First-principles data

[DFT-PBEsol] AuInSTe (space group Cm): lattice parameter a = 7.583 Å, cell length b = 4.373 Å, cell length c = 7.337 Å, theoretical density = 6.855 g/cm3, mean nearest-neighbour (NN) spacing = 2.607 Å, mean bond length at the Te site for 4-fold coordination = 2.669 Å